Relaxed structures from a DFT study of the gas-phase protolysis Ru(dmpd)2 + CH3OH → Ru(CH3O)(dmpd) + Hdmpd; Hdmpd: 2,4-dimethyl-1,3-pentadiene, dmpd: 2,4-dimethylpentadienyl

They can include metastable forms and fragments. Learned potentials proposed many of the starting structures.

The products' complex (15 C, 26 H, 1 O and 1 Ru atoms, singlet), relaxed in ωB97X-D3(BJ):
43
pbc="F F F"
Ru -0.039 -0.299 -0.315
C 1.31 -1.691 0.677
H 2.143 -2.152 0.136
H 0.58 -2.391 1.075
C 1.542 -0.397 1.2
C 2.906 0.247 1.132
H 3.379 0.173 2.126
H 2.853 1.314 0.867
H 3.562 -0.27 0.42
C 0.449 0.4 1.697
H 0.641 1.474 1.797
C -0.856 -0.091 1.87
C -1.153 -1.442 2.489
H -1.889 -1.308 3.298
H -0.256 -1.899 2.928
C -1.97 0.912 2.087
H -2.182 1.018 3.165
H -1.726 1.903 1.689
H -2.898 0.564 1.608
C 0.287 -0.962 -2.349
H -0.643 -0.769 -2.879
H 0.677 -1.974 -2.485
C 1.243 0.044 -2.087
C 2.714 -0.266 -2.231
H 3.352 0.439 -1.681
H 2.933 -1.29 -1.896
H 2.981 -0.206 -3.299
C 0.869 1.307 -1.532
H 1.694 1.971 -1.252
C -0.435 1.717 -1.117
C -1.578 0.893 -1.298
H -2.472 1.204 -0.749
H -1.803 0.429 -2.256
C -0.52 3.043 -0.394
H -0.503 3.846 -1.149
H -1.463 3.142 0.158
H 0.322 3.212 0.293
C -2.522 -1.929 -0.706
H -2.622 -1.649 -1.778
H -2.995 -2.927 -0.598
H -3.147 -1.209 -0.132
O -1.208 -2 -0.265
H -1.561 -2.134 1.736
